Relaxed structures from a DFT study of interstitial H in amorphous In-Sn oxide (In:Sn = 9:1)

They can include metastable forms and reference structures, such as a clean host or a free molecule. Learned potentials proposed many of the starting structures, and made any amorphous part.

A periodic cell (HIn54O93Sn6, charge -1), relaxed in HSE06:
154
Lattice="12.5936 0 0 0 12.5936 0 0 0 12.5936" pbc="T T T"
In 4.933 8.974 0.089
In 7.353 11.994 0.148
O 8.245 4.364 0.172
O 5.224 2.408 0.296
O 0.232 6.969 0.334
O 6.398 7.34 0.337
In 9.996 2.956 0.381
O 1.744 3.327 0.43
O 9.273 11.318 0.583
O 11.345 1.311 0.651
In 0.573 9.064 0.696
In 10.648 6.615 0.884
O 3.191 7.958 0.921
In 2.737 12.121 0.935
In 8.009 8.457 0.961
In 0.491 4.893 1.162
O 1.256 0.88 1.588
O 1.783 10.477 1.665
O 10.128 8.665 1.825
In 3.824 5.791 1.908
O 8.852 6.464 2.137
O 4.976 9.751 2.125
O 11.662 11.289 2.126
O 6.512 12.332 2.056
O 7.288 2.545 2.189
In 5.429 1.632 2.272
In 7.797 4.648 2.302
O 9.725 3.478 2.389
Sn 9.763 10.648 2.429
O 3.643 0.584 2.524
O 7.838 9.856 2.503
In 2.217 2.564 2.585
O 0.094 3.048 2.611
O 4.038 3.675 2.635
O 1.846 5.504 2.616
O 11.668 5.844 2.594
In 12.008 0.919 2.669
In 3.079 9.05 2.773
O 5.903 5.654 2.873
O 0.802 8.549 2.865
Sn 6.212 10.761 3.341
O 9.591 12.542 3.317
O 3.951 7.265 3.452
In 8.703 1.923 3.559
In 9.861 7.613 3.638
In 0.481 10.523 3.573
In 11.303 4.102 3.737
In 0.7 6.732 3.922
Sn 5.839 7.279 4.099
O 0.403 12.526 4.22
O 9.999 9.817 4.328
O 2.528 10.397 4.329
O 5.467 1.988 4.39
In 5.252 4.042 4.437
O 7.446 4.157 4.435
In 3.075 12.553 4.482
O 2.288 1.964 4.58
O 10.591 2.33 4.57
O 7.896 7.346 4.643
O 5.796 9.162 4.632
H 10.107 5.383 4.737
O 5.09 11.835 4.719
O 11.496 7.431 4.839
O 7.497 10.919 5.146
O 0.197 4.736 5.175
In 9.396 11.757 5.313
O 1.94 7.458 5.547
O 8.406 1.167 5.572
In 8.573 5.367 5.66
O 5.33 6.381 5.786
O 0.118 10.251 5.822
In 6.338 0.948 5.859
In 1.663 3.231 6.044
O 3.814 4.17 5.992
In 8.191 9.037 5.99
In 2.035 9.487 6.295
In 0.224 12.472 6.315
In 11.258 8.852 6.376
In 5.526 10.446 6.404
O 2.345 12.166 6.426
O 10.772 0.101 6.49
Sn 10.21 2.058 6.513
In 3.261 6.208 6.497
O 12.387 2.207 6.801
O 9.565 7.655 6.861
O 9.71 10.325 6.948
O 9.221 3.747 6.956
In 12.316 5.55 7.002
O 3.906 9.491 7.087
O 5.951 12.21 7.336
O 1.726 4.997 7.415
O 7.775 5.905 7.447
O 6.229 2.376 7.503
O 12.305 7.463 7.523
O 6.734 8.96 7.484
In 6.011 6.958 7.733
O 2.501 2.408 7.824
In 4.391 3.269 8.023
In 2.669 0.374 8.287
In 7.61 3.994 8.438
O 3.998 6.995 8.356
O 10.176 1.735 8.508
O 5.626 4.873 8.529
O 1.63 9.286 8.472
O 0.521 12.571 8.517
O 11.99 4.386 8.754
In 9.017 7.132 8.792
In 9.946 11.109 8.848
In 12.183 1.854 8.909
In 6.445 0.707 9.024
In 3.61 9.139 9.153
O 4.388 1.006 9.345
O 8.286 12.356 9.284
In 1.509 4.295 9.404
In 0.355 7.878 9.419
O 11.622 9.859 9.432
O 8.952 9.326 9.661
O 5.19 10.432 9.748
O 2.788 11.405 9.697
O 6.984 7.355 9.779
O 7.559 2.438 9.884
O 8.812 5.255 9.877
O 3.489 3.978 10.009
O 10.952 7.018 9.955
In 6.929 9.461 10.035
In 0.781 10.881 10.035
In 4.597 5.83 10.239
O 1.403 6.21 10.185
Sn 9.254 1.284 10.281
O 0.778 2.567 10.383
In 10.8 4.847 10.412
O 10.621 12.393 10.468
O 10.415 2.813 10.911
O 4.12 7.872 10.866
Sn 4.275 12.156 10.855
In 10.467 8.794 10.995
O 6.165 0.146 11.186
O 1.244 8.934 11.167
O 6.018 4.718 11.255
In 7.54 6.076 11.557
O 0.568 12.084 11.744
In 2.268 7.108 11.846
O 3.056 0.954 11.899
In 6.936 2.903 11.928
In 3.596 3.253 12.01
O 9.217 7.426 12.091
O 8.46 1.366 12.21
In 0.835 1.537 12.198
O 6.959 9.9 12.151
O 3.497 5.404 12.438
O 11.478 9.799 12.378
O 4.019 10.915 12.371
O 11.246 4.777 12.525
In 11.185 11.884 12.465

A periodic cell (HIn54O93Sn6, charge -1), relaxed in r2SCAN:
154
Lattice="12.5936 0 0 0 12.5936 0 0 0 12.5936" pbc="T T T"
O 8.251 4.571 0.123
In 4.946 8.955 0.074
In 7.326 12.065 0.128
O 5.177 2.368 0.227
In 9.976 3.043 0.446
O 6.369 7.283 0.376
O 1.74 3.224 0.481
In 10.795 6.709 0.504
O 0.428 7.113 0.542
In 0.08 9.273 0.548
O 9.247 11.34 0.471
O 11.282 1.361 0.668
In 8.029 8.407 0.949
O 3.398 7.807 1.021
In 2.522 11.953 1.002
In 0.503 4.817 1.183
O 10.614 8.716 1.437
O 1.13 0.762 1.731
O 1.609 10.129 1.733
In 3.947 5.749 1.819
O 11.721 11.112 1.872
O 7.216 2.79 2.007
O 9.033 6.712 1.977
O 4.985 9.84 2.104
O 6.538 12.438 2.051
In 5.375 1.698 2.247
In 7.862 4.952 2.247
Sn 9.803 10.64 2.302
O 9.669 3.668 2.424
O 7.884 9.873 2.395
O 3.628 0.457 2.523
O 2.013 5.346 2.541
O 11.816 5.885 2.504
In 2.17 2.485 2.618
O 0.057 3.072 2.619
O 4.084 3.497 2.71
In 3.159 9.056 2.749
In 11.797 0.982 2.785
O 5.852 5.634 2.877
O 9.745 12.497 3.23
Sn 6.236 10.856 3.295
In 10.597 7.612 3.357
O 3.839 7.249 3.522
O 0.049 8.319 3.547
In 8.424 2.34 3.695
In 0.276 10.38 3.654
In 11.267 4.223 3.781
In 1.006 6.503 3.934
Sn 5.733 7.297 4.135
O 10.052 9.613 4.091
O 5.959 2.064 4.324
O 2.401 10.309 4.297
O -0.001 12.35 4.302
O 10.633 2.248 4.428
O 7.665 4.293 4.414
In 5.308 4.067 4.482
O 7.703 7.282 4.483
In 3.033 12.423 4.498
O 2.182 1.772 4.588
O 5.766 9.243 4.587
O 10.562 6.051 4.727
O 5.075 11.885 4.8
O 7.566 11.073 4.889
O 0.373 4.701 5.09
In 9.466 11.913 5.219
In 8.261 9.071 5.495
O 8.47 1.318 5.601
In 8.733 5.686 5.622
O 1.938 7.383 5.609
O 5.184 6.223 5.722
In 6.38 0.862 5.901
In 1.611 3.124 6.03
O 3.733 3.998 5.951
O 0.01 10.139 5.965
In 1.986 9.421 6.313
Sn 10.307 2.176 6.45
In 5.564 10.375 6.434
O 2.239 12.008 6.433
In 0.112 12.351 6.392
O 10.139 4.186 6.481
In 3.134 6.029 6.592
O 9.51 7.693 6.552
O 9.542 10.374 6.724
O 10.635 0.111 6.779
O 12.373 2.108 6.845
In 11.969 5.25 6.922
In 11.203 8.945 6.971
O 3.872 9.545 7.128
O 6.856 8.779 7.181
O 1.588 4.867 7.441
O 7.625 5.775 7.402
O 6.264 12.051 7.372
O 6.106 2.278 7.535
In 5.818 6.98 7.623
O 12.145 7.177 7.606
O 2.383 2.263 7.818
In 4.261 3.123 7.986
In 2.514 0.236 8.321
O 3.842 7.069 8.338
O 9.964 2.136 8.446
O 5.265 4.939 8.376
O 1.496 9.107 8.441
In 8.6 7.382 8.464
In 9.809 11.373 8.59
O 0.405 12.461 8.557
In 7.185 4.276 8.904
O 11.985 4.34 8.88
O 11.411 9.936 8.915
In 11.974 1.698 9.038
H 10.247 7.536 9.008
In 6.327 0.686 9.076
In 3.477 9.15 9.202
O 4.256 0.849 9.33
In 1.443 4.107 9.406
In 0.525 7.505 9.435
O 8.243 12.513 9.357
O 8.77 9.684 9.518
O 6.808 7.502 9.67
O 5.074 10.467 9.719
O 2.615 11.259 9.746
O 8.758 5.433 9.84
O 7.352 2.5 9.977
O 3.456 3.76 9.973
In 6.848 9.619 10.107
In 0.552 10.73 10.05
Sn 9.13 1.496 10.242
In 4.278 5.797 10.225
O 1.821 6.054 10.228
O 10.722 0.165 10.255
O 0.722 2.397 10.42
In 10.719 4.931 10.39
In 10.334 8.732 10.555
O 11.498 6.918 10.754
O 6.097 4.77 10.899
O 4.05 7.908 10.908
Sn 4.128 12.067 10.9
O 10.284 2.951 10.957
O 1.173 8.89 11.12
O 6.048 0.045 11.186
In 7.477 6.231 11.453
O 11.427 10.055 11.638
O 0.552 12.014 11.83
O 9.11 7.592 11.908
O 2.977 0.865 11.981
In 3.506 3.098 11.955
In 2.226 7.205 12.003
In 6.929 3.041 12.106
O 8.414 1.418 12.219
O 6.873 9.916 12.206
In 0.768 1.476 12.294
In 11.056 12.034 12.293
O 3.563 5.3 12.37
O 3.816 10.795 12.402
O 11.323 4.739 12.546

A periodic cell (HIn54O93Sn6, charge -1), relaxed in HSE06:
154
Lattice="12.5936 0 0 0 12.5936 0 0 0 12.5936" pbc="T T T"
O 8.21 4.554 0.138
In 4.947 8.962 0.06
In 7.332 12.042 0.126
O 5.193 2.381 0.227
O 6.366 7.286 0.366
In 9.974 3.029 0.457
O 1.731 3.222 0.468
In 10.799 6.709 0.508
O 0.428 7.115 0.533
O 9.26 11.361 0.51
In 0.079 9.269 0.561
O 11.281 1.35 0.679
O 3.403 7.822 1.005
In 8.02 8.388 0.96
In 2.556 11.958 1.005
In 0.505 4.809 1.197
O 10.619 8.686 1.44
O 1.139 0.754 1.7
O 1.63 10.133 1.717
In 3.939 5.777 1.813
O 11.731 11.056 1.889
O 9.017 6.698 1.978
O 6.532 12.424 2.037
O 7.23 2.768 2.053
O 4.984 9.871 2.074
In 5.389 1.692 2.249
In 7.858 4.94 2.255
Sn 9.813 10.616 2.323
O 9.677 3.669 2.418
O 7.887 9.874 2.372
O 3.628 0.465 2.52
O 2.012 5.374 2.532
O 11.832 5.876 2.512
In 2.173 2.458 2.609
O 0.069 3.056 2.635
O 4.067 3.484 2.682
In 3.188 9.075 2.738
In 11.818 0.961 2.78
O 5.835 5.627 2.897
Sn 6.243 10.846 3.283
O 9.801 12.444 3.269
In 10.602 7.6 3.354
O 3.853 7.265 3.494
O 0.05 8.309 3.564
In 0.303 10.367 3.645
In 8.439 2.38 3.727
In 11.276 4.223 3.78
In 1.009 6.5 3.939
O 10.019 9.551 4.088
Sn 5.721 7.294 4.157
O 5.905 2.08 4.341
O 2.405 10.297 4.291
O 0.06 12.344 4.277
O 10.619 2.265 4.437
In 5.258 4.062 4.447
O 7.669 4.303 4.41
O 7.675 7.285 4.525
O 5.717 9.245 4.546
In 3.039 12.424 4.491
O 2.205 1.784 4.579
O 10.527 6.037 4.699
O 5.083 11.887 4.763
O 7.566 11.03 4.884
O 0.368 4.709 5.106
In 9.422 11.929 5.244
In 8.27 9.058 5.535
O 8.452 1.326 5.598
In 8.727 5.68 5.619
O 1.953 7.359 5.611
O 5.166 6.252 5.744
In 6.358 0.9 5.91
O 3.73 4.02 5.939
In 1.621 3.114 6.032
O 0.012 10.123 5.971
In 1.974 9.384 6.309
In 5.537 10.384 6.391
O 2.234 12.032 6.405
In 0.117 12.325 6.365
Sn 10.342 2.19 6.456
O 10.159 4.194 6.491
In 3.142 6.028 6.618
O 9.5 7.681 6.596
O 10.653 0.132 6.74
O 9.557 10.386 6.738
O 12.393 2.119 6.851
In 11.987 5.253 6.937
In 11.197 8.951 6.999
O 6.809 8.815 7.149
O 3.836 9.608 7.123
O 6.183 12.076 7.342
O 7.617 5.741 7.405
O 1.615 4.838 7.454
O 6.078 2.293 7.554
In 5.843 7.004 7.619
O 12.14 7.183 7.609
O 2.42 2.226 7.79
In 4.242 3.145 7.977
In 2.543 0.204 8.293
O 3.873 7.093 8.326
O 5.236 4.951 8.382
O 1.5 9.075 8.448
O 10.039 2.155 8.453
In 8.659 7.238 8.507
O 0.427 12.431 8.526
In 9.808 11.373 8.609
In 7.14 4.279 8.918
O 12.002 4.444 8.909
O 11.414 9.945 8.932
In 12.008 1.625 9.02
H 10.26 7.625 9.019
In 6.317 0.685 9.063
O 8.263 0.018 9.223
In 3.48 9.145 9.184
O 4.257 0.814 9.337
In 1.429 4.126 9.429
In 0.497 7.504 9.451
O 6.867 7.503 9.643
O 8.783 9.8 9.634
O 5.074 10.428 9.738
O 2.619 11.252 9.739
O 8.76 5.416 9.847
O 7.353 2.515 9.969
O 3.435 3.762 9.99
In 0.566 10.717 10.049
In 6.853 9.597 10.104
Sn 9.135 1.521 10.214
In 4.26 5.8 10.226
O 1.819 6.074 10.23
O 10.695 0.167 10.253
O 0.678 2.414 10.409
In 10.725 4.931 10.418
In 10.307 8.762 10.596
O 11.465 6.936 10.761
O 6.095 4.787 10.883
O 4.048 7.9 10.899
Sn 4.137 12.052 10.889
O 10.236 2.978 10.981
O 1.155 8.892 11.126
O 6.068 0.006 11.164
In 7.473 6.221 11.472
O 11.424 10.054 11.672
O 0.513 12.043 11.774
O 9.098 7.579 11.922
O 2.988 0.856 11.979
In 3.516 3.115 11.978
In 2.225 7.225 12
In 6.937 3.023 12.081
O 8.405 1.403 12.186
O 6.871 9.901 12.201
In 0.787 1.467 12.273
In 11.044 12.036 12.284
O 3.569 5.303 12.379
O 3.815 10.799 12.389
O 11.319 4.744 12.564

A periodic cell (HIn54O93Sn6, charge -1), relaxed in r2SCAN:
154
Lattice="12.5936 0 0 0 12.5936 0 0 0 12.5936" pbc="T T T"
In 4.944 8.949 0.01
In 7.303 11.983 0.122
O 8.191 4.493 0.193
O 5.186 2.462 0.323
O 0.083 7.21 0.252
In 9.95 3.012 0.417
O 1.719 3.264 0.353
O 6.374 7.295 0.403
O 9.249 11.35 0.577
O 11.282 1.37 0.694
In 10.599 6.539 0.74
O 3.291 7.864 0.923
In 8.044 8.453 0.938
In 2.449 11.97 0.922
In 12.459 9.159 1.016
In 0.476 4.802 1.126
O 1.12 0.832 1.646
O 10.302 8.767 1.567
O 1.583 10.177 1.742
In 3.968 5.79 1.769
O 11.637 11.106 2.016
O 6.515 12.396 2.047
O 8.91 6.642 2.083
O 5.025 9.804 2.086
O 7.306 2.648 2.203
In 5.404 1.658 2.276
O 1.943 5.65 2.319
O 9.747 3.696 2.386
In 7.847 4.798 2.35
O 7.826 9.868 2.44
O 3.592 0.486 2.456
In 2.238 2.49 2.521
O 11.756 5.882 2.473
Sn 9.689 10.707 2.477
O 0.172 3.191 2.579
O 4.033 3.66 2.642
In 3.176 9.07 2.682
In 11.911 1.083 2.819
O 5.922 5.605 2.953
O 12.55 8.402 3.247
Sn 6.224 10.845 3.331
O 3.983 7.283 3.393
O 9.679 12.546 3.401
In 10.387 7.687 3.463
In 8.751 2.149 3.643
In 0.327 10.444 3.69
In 11.289 4.199 3.82
In 0.904 6.571 3.847
Sn 5.814 7.317 4.145
O 9.971 9.627 4.247
O 10.81 2.179 4.328
O 2.447 10.296 4.268
O 0.312 12.444 4.263
O 5.587 2.031 4.367
In 2.957 12.479 4.444
O 2.291 1.883 4.52
In 5.299 4.073 4.463
O 7.735 4.222 4.537
O 7.793 7.371 4.587
O 5.86 9.252 4.652
O 10.616 6.131 4.774
O 4.991 11.835 4.783
O 7.568 11.195 4.921
O 0.418 4.756 5.017
O 2.004 7.434 5.404
In 9.449 12.065 5.464
O 8.361 1.381 5.65
In 8.745 5.765 5.66
In 8.202 9.149 5.708
In 6.249 0.785 5.813
O 5.213 6.37 5.782
In 1.733 3.231 5.946
O 0.004 10.143 5.856
H 11.781 2.15 5.961
O 3.761 4.124 5.955
In 2.035 9.436 6.228
O 10.186 4.177 6.332
O 2.291 12.013 6.429
In 0.149 12.31 6.375
In 5.482 10.394 6.475
O 12.531 2.069 6.599
In 3.145 6.146 6.559
In 11.974 5.275 6.833
O 9.547 7.717 6.796
O 9.489 10.387 6.837
In 11.218 9.021 6.96
O 10.779 12.561 6.98
Sn 8.82 2.87 7.052
O 3.889 9.41 7.129
O 12.283 7.242 7.276
O 1.575 4.953 7.405
O 6.797 8.934 7.38
O 6.33 12.019 7.354
O 5.973 2.132 7.475
O 7.689 5.907 7.465
In 5.876 7.039 7.705
O 2.371 2.337 7.795
In 4.272 3.17 7.973
O 1.483 9.156 8.223
In 2.518 0.288 8.313
O 5.335 4.939 8.382
O 3.824 7.019 8.388
O 9.861 1.89 8.484
O 0.441 12.521 8.559
O 11.905 4.189 8.714
In 8.855 7.226 8.71
In 9.912 11.364 8.671
In 11.911 1.735 8.759
In 7.222 4.265 8.918
O 11.475 9.902 9.011
In 6.329 0.614 9.064
In 0.514 7.526 9.173
In 3.383 9.139 9.226
O 4.256 0.83 9.331
In 1.419 4.084 9.338
O 8.915 9.341 9.525
O 8.203 12.28 9.523
O 6.858 7.417 9.749
O 5.084 10.425 9.745
O 2.621 11.256 9.719
O 11.028 6.991 9.787
O 3.44 3.815 9.948
O 8.79 5.4 9.914
In 6.906 9.565 9.928
O 7.343 2.378 9.969
In 0.586 10.756 10.104
In 4.357 5.801 10.241
Sn 9.119 1.341 10.341
O 0.593 2.386 10.286
In 10.782 4.859 10.332
O 1.449 5.992 10.275
O 10.708 0.039 10.377
O 1.307 8.805 10.739
In 10.481 8.759 10.765
O 10.192 2.923 10.939
O 6.14 4.704 10.899
O 4.044 7.871 10.891
Sn 4.133 12.055 10.888
O 6.014 0.097 11.241
In 7.472 6.185 11.537
O 2.978 0.906 11.923
In 3.537 3.122 11.93
In 2.106 7.236 11.916
O 11.61 9.99 11.855
O 0.592 12.036 11.861
In 6.916 2.96 12.034
O 9.21 7.486 11.971
O 6.927 9.873 12.106
In 0.746 1.522 12.173
O 8.396 1.376 12.289
O 3.588 5.333 12.308
O 11.305 4.764 12.438
O 3.797 10.795 12.393
In 11.105 11.987 12.43

A periodic cell (HIn54O93Sn6, charge -1), relaxed in HSE06:
154
Lattice="12.5936 0 0 0 12.5936 0 0 0 12.5936" pbc="T T T"
In 4.933 8.953 0.008
In 7.31 11.978 0.114
O 8.165 4.479 0.22
O 0.009 7.289 0.245
O 5.217 2.454 0.338
O 1.709 3.239 0.337
In 9.95 2.976 0.383
O 6.372 7.305 0.401
O 9.24 11.407 0.637
O 11.303 1.354 0.692
In 10.607 6.52 0.741
O 3.253 7.886 0.895
In 2.476 11.947 0.928
In 8.053 8.424 0.956
In 12.408 9.207 1.03
In 0.454 4.73 1.159
O 1.125 0.791 1.625
O 10.255 8.781 1.588
In 3.888 5.821 1.714
O 1.58 10.17 1.745
O 4.973 9.86 2.04
O 6.524 12.344 2.039
O 8.924 6.612 2.092
O 11.621 11.091 2.065
In 5.478 1.59 2.257
O 7.351 2.599 2.252
O 9.831 3.622 2.318
O 1.873 5.74 2.265
O 3.602 0.51 2.444
In 7.911 4.737 2.41
O 7.814 9.846 2.438
In 2.227 2.414 2.503
O 3.893 3.725 2.543
O 11.743 5.843 2.466
Sn 9.673 10.696 2.507
O 0.204 3.161 2.619
In 3.187 9.054 2.686
In 11.926 1.074 2.814
O 5.975 5.47 3.136
O 12.53 8.405 3.25
O 4.063 7.247 3.287
Sn 6.214 10.794 3.32
In 10.392 7.683 3.45
O 9.653 12.503 3.467
In 8.817 2.154 3.675
In 0.346 10.441 3.694
In 11.271 4.194 3.838
In 0.851 6.568 3.85
Sn 5.818 7.251 4.195
O 5.554 2.102 4.33
O 10.858 2.166 4.341
In 4.935 4.038 4.346
O 9.951 9.584 4.258
O 2.461 10.29 4.256
O 0.349 12.447 4.252
In 2.974 12.477 4.444
O 2.38 1.908 4.526
O 8.216 4.165 4.493
O 7.778 7.335 4.643
O 5.745 9.21 4.578
O 5.028 11.878 4.734
O 10.698 6.169 4.786
O 0.426 4.747 5.034
O 7.544 11.056 4.955
O 2.017 7.444 5.361
In 9.377 12.04 5.507
O 8.328 1.363 5.662
In 8.845 5.777 5.694
In 8.253 9.098 5.728
In 6.19 0.885 5.816
O 5.117 6.441 5.836
O 0.028 10.138 5.861
H 11.791 2.146 5.952
In 1.706 3.211 5.957
O 3.67 4.175 5.968
In 2.062 9.441 6.22
O 10.264 4.213 6.425
In 5.556 10.399 6.407
O 2.274 12.04 6.407
In 0.136 12.304 6.359
O 12.532 2.058 6.595
In 3.094 6.194 6.607
O 9.581 7.7 6.835
In 12.026 5.29 6.87
O 9.508 10.361 6.86
Sn 8.855 2.897 7.023
In 11.24 9.023 6.971
O 10.771 12.537 6.962
O 3.912 9.526 7.104
O 12.309 7.257 7.29
O 6.805 8.915 7.331
O 6.267 12.079 7.304
O 5.912 2.172 7.486
O 1.58 4.958 7.456
O 7.695 5.908 7.456
In 5.888 7.038 7.705
O 2.388 2.325 7.779
In 4.236 3.215 7.997
O 1.552 9.103 8.216
In 2.532 0.279 8.289
O 5.318 4.955 8.402
O 3.851 7.057 8.396
O 9.899 1.926 8.463
O 0.451 12.533 8.542
In 8.848 7.224 8.728
In 9.927 11.363 8.674
In 11.934 1.747 8.751
O 11.936 4.227 8.766
In 7.211 4.273 8.892
In 6.315 0.624 9.039
O 11.493 9.916 9.008
In 0.508 7.548 9.183
In 3.446 9.16 9.171
O 4.253 0.804 9.333
In 1.408 4.122 9.404
O 8.209 12.329 9.438
O 8.921 9.338 9.555
O 2.631 11.25 9.7
O 11.008 6.998 9.78
O 6.864 7.423 9.752
O 5.115 10.411 9.757
O 7.331 2.391 9.943
O 8.774 5.399 9.913
O 3.423 3.824 9.978
In 6.921 9.547 9.982
In 0.592 10.786 10.089
Sn 9.109 1.363 10.291
O 0.599 2.381 10.28
In 10.759 4.869 10.335
In 4.342 5.823 10.265
O 1.473 6.045 10.297
O 10.672 0.045 10.37
In 10.497 8.745 10.779
O 1.164 8.839 10.753
O 10.169 2.934 10.924
O 6.142 4.717 10.89
O 3.996 7.899 10.892
Sn 4.138 12.046 10.874
O 6.024 0.066 11.225
In 7.474 6.169 11.557
O 0.556 12.029 11.831
O 2.992 0.89 11.93
In 2.031 7.333 11.914
O 11.515 10.02 11.897
In 6.919 2.973 12.005
In 3.555 3.126 11.966
O 9.211 7.465 11.986
In 0.777 1.488 12.147
O 6.934 9.869 12.124
O 8.388 1.38 12.238
O 3.63 5.306 12.302
O 11.324 4.767 12.42
O 3.78 10.79 12.361
In 11.067 12.01 12.413

A periodic cell (In54O93Sn6), relaxed in r2SCAN:
153
Lattice="12.5936 0 0 0 12.5936 0 0 0 12.5936" pbc="T T T"
In 4.94 8.947 0.044
In 7.362 11.948 0.1
O 8.186 4.431 0.176
In 10.014 2.956 0.348
O 1.72 3.257 0.33
O 0.084 7.17 0.263
O 5.222 2.429 0.351
O 6.338 7.223 0.459
O 9.288 11.284 0.551
O 11.319 1.305 0.656
In 10.579 6.494 0.747
O 3.253 7.861 0.941
In 2.457 11.892 0.874
In 8.022 8.375 0.951
In 0.482 4.817 1.118
In 12.469 9.109 1.06
O 1.157 0.789 1.562
O 10.285 8.676 1.606
In 3.877 5.799 1.706
O 1.621 10.113 1.759
O 11.68 11.024 2.038
O 6.575 12.319 2.04
O 8.883 6.558 2.114
O 4.989 9.778 2.084
In 5.45 1.541 2.247
O 7.328 2.578 2.277
O 9.781 3.633 2.303
In 7.897 4.676 2.312
O 3.599 0.475 2.405
O 1.895 5.693 2.363
O 7.844 9.8 2.437
Sn 9.727 10.601 2.43
In 2.226 2.445 2.461
O 0.194 3.167 2.534
O 3.971 3.709 2.518
O 11.709 5.848 2.485
In 11.98 1.019 2.762
In 3.198 8.969 2.754
O 4.216 7.163 3.272
O 12.504 8.362 3.297
Sn 6.24 10.737 3.305
O 6.187 5.289 3.412
O 9.732 12.427 3.352
In 8.888 1.979 3.526
In 10.353 7.585 3.515
In 0.374 10.405 3.713
In 11.305 4.119 3.784
In 0.84 6.542 3.927
O 10.867 2.093 4.238
O 0.483 12.445 4.195
Sn 5.92 7.157 4.254
O 9.917 9.572 4.272
O 2.488 10.235 4.276
O 5.544 1.964 4.359
In 4.895 3.904 4.404
In 2.955 12.483 4.403
O 2.44 1.959 4.487
O 7.897 7.25 4.66
O 6.004 9.142 4.67
O 4.982 11.727 4.673
O 8.495 3.771 4.926
O 10.675 6.015 4.852
O 7.521 11.228 4.952
O 0.385 4.714 5.058
O 2.074 7.46 5.359
In 9.577 11.864 5.392
In 6.44 0.594 5.536
O 8.485 1.127 5.522
In 8.83 5.729 5.815
In 8.178 9.072 5.756
O 0.001 10.182 5.849
O 5.118 6.501 5.918
In 1.657 3.163 5.988
O 3.691 4.125 6.032
In 2.038 9.486 6.251
In 0.18 12.499 6.321
O 2.324 12.003 6.387
In 5.468 10.412 6.456
In 3.103 6.162 6.633
O 0.002 2.046 6.672
Sn 8.968 2.721 6.682
In 11.978 5.26 6.895
O 9.558 7.668 6.851
In 11.239 9.004 6.941
O 9.473 10.311 6.851
O 10.8 12.47 6.951
O 9.99 4.422 7.061
O 3.912 9.385 7.138
O 12.352 7.259 7.263
O 5.944 12.273 7.266
O 7.057 2.611 7.426
O 6.789 9.013 7.436
O 1.575 4.95 7.457
O 7.599 5.898 7.522
O 2.463 2.296 7.765
In 5.851 7.103 7.776
In 4.247 3.146 8.138
In 2.583 0.3 8.257
O 1.517 9.245 8.259
O 9.825 1.94 8.366
O 5.276 4.867 8.398
O 3.822 7.025 8.474
In 9.987 11.335 8.642
O 0.487 12.499 8.555
In 11.95 1.811 8.655
O 11.977 4.219 8.79
In 8.863 7.178 8.76
In 7.199 4.249 8.912
In 6.46 0.677 9
O 11.501 9.84 9.018
O 4.423 1.099 9.21
In 0.497 7.605 9.184
In 3.431 9.18 9.245
In 1.398 4.152 9.428
O 8.242 12.279 9.401
O 8.927 9.316 9.545
O 5.15 10.498 9.695
O 2.744 11.364 9.682
O 10.999 6.982 9.782
O 6.841 7.412 9.783
O 8.744 5.35 9.941
In 6.927 9.561 9.942
O 7.391 2.391 10.004
O 3.388 3.847 10.018
In 0.648 10.809 9.991
O 0.629 2.357 10.246
Sn 9.17 1.338 10.256
In 10.749 4.852 10.307
In 4.332 5.821 10.278
O 1.468 6.088 10.281
O 10.709 12.588 10.337
O 1.32 8.887 10.743
In 10.477 8.746 10.793
O 10.266 2.878 10.877
O 6.09 4.671 10.916
O 4.058 7.926 10.928
Sn 4.227 12.121 10.862
O 6.1 0.13 11.205
In 7.434 6.134 11.558
O 0.633 11.99 11.815
O 3.039 0.921 11.858
In 2.079 7.314 11.91
O 11.598 9.934 11.919
In 6.936 2.893 12.018
In 3.571 3.12 11.967
O 9.185 7.433 11.984
In 0.786 1.49 12.101
O 6.928 9.836 12.124
O 8.461 1.331 12.246
O 3.567 5.335 12.298
O 3.867 10.827 12.344
O 11.307 4.745 12.414
In 11.136 11.943 12.38
